Computed values

beta-MoO3 in P2_1/c was studied in B3LYP, where its calculated E_gap equals 3.22 eV. When MoO3 (α) is measured, the band gap is 3.0 eV (approximate, reported values vary from 2.7 to 3.2 eV). the CdZnO2(11-20) surface in R3m (3.4 Å thick layer) was studied in DFT (PBE), where its E_vac − E_CBM equals 3.95 eV. Within DFT-LDA, MnMoO4 in P2/c (remark: not the ground state; doubtful: the moment doesn't fit the electron count, so bands are partly filled on this k-mesh) is found to have a maximum site-projected spin moment of 2.081 Bohr magnetons. Within SevenNet-0 (machine-learned potential), LiAgNb2N3F3 in C2 (remark: doubtful: the cell and its end members may not have kept one structure) is found to have an alloy formation enthalpy from the C2 parent compounds Li2Nb2N3F3 and Ag2Nb2N3F3 of -2.860 meV per atom. Within DFT (PBE), the (100) surface of Sr2TiSnO6 in I4/m (11.2 Å film) is found to have an E_vac − E_CBM of 3.56 eV. Within PET-MAD-S 1.6+D3(BJ) (machine-learned potential), NbO2 in I4_1/a is found to have a volume per atom of 11.6 Å³/atom. the CaBi2(010) surface in Cmcm (8.4 Å thick layer) was studied in DFT (PBE) (remark: doubtful), where its D(E) averaged from about 0.2 eV below to about 0.2 eV above EF equals 0.278 states/eV per atom. Within DFT (PBE), the (100) surface of CoCu in C2/m (16.5 Å film) is found to have a D(E) averaged from about 0.2 eV below to about 0.2 eV above EF of 0.913 states/eV per atom, a spin polarisation near the Fermi level of -63.60 % and a maximum site-projected spin moment of 1.684 Bohr magnetons.